Simulation summary

Compound; System; Theory; Remark; Result
InGaZnO4 (amorphous); "O atom (bonded to 2 In, 1 Ga and 1 Zn; 2.54 Å from the defect) at an O vacancy holding one H (charge +1; as H on metal; the missing O was bonded to 2 In, 1 Ga and 1 Zn; nearest metals Ga at 2.0 Å, In at 2.3 Å, Zn at 2.3 Å, In at 2.4 Å and Zn at 3.3 Å)"; DFT-r2SCAN; "such values missed their lab check; a learned potential made the glass"; "quadrupole coupling C_Q of ¹⁷O 2.25 MHz; field-gradient asymmetry η 0.73"
the reaction Ru(cymene)(tmm)* → Ru(cyclo[C(C(CH3)2)CHCHC(CH3)CHCH])(tmm)* + H* on Ru(0001); cymene: p-cymene, tmm: trimethylenemethane; optB88-vdW//rev-vdW-DF2; the same calculation in rev-vdW-DF2 missed its lab check; "activation barrier from the adsorbed reactant 0.29 eV; energy of the transition state relative to the gas-phase reactant -1.45 eV"
SiOCH, modeled as methylated amorphous SiO2 with 2.8 Si-CH3 and 1.4 OH per nm²; reaction O-H* + RuO4 → O-RuO3(OH)*, 1.45 nm² cell, gas at 10 Pa; transition-state theory on optB88-vdW//r²SCAN+rVV10; "r2SCAN+rVV10 missed its lab check on sticking probabilities; a lower, reacted state exists; one patch of a glass that a learned potential made; the product can fall back, so it assumes a further step that takes 1 s; the slab may have a lower form; with estimated vibrations"; "log10 of the net rate per site in s⁻¹, ignoring competing reactions (150 °C) -20.4; log10 of the net rate per site in s⁻¹, ignoring competing reactions (250 °C) -19.0; log10 of the net rate per site in s⁻¹, ignoring competing reactions (350 °C) -18.0; log10 of the net rate per site in s⁻¹, ignoring competing reactions (450 °C) -17.3"
amorphous HfO2 with 6.7 OH/nm²; "H2O adsorbed on a full inhibitor layer of butylphosphonic acid (bound by BuPO3H2 + OH* → PC4H10O3* + H2O; 3.3 per nm²), 1.19 nm² cell, gas at 10 Pa"; transition-state theory on optB88-vdW//r²SCAN+rVV10; "r2SCAN+rVV10 missed its lab check on layers' densities and losses; includes a rearrangement of the surface; one patch of a glass that a learned potential made"; log10 of the equilibrium fractional coverage by the intact molecule, ignoring reactions (250 °C) -5.3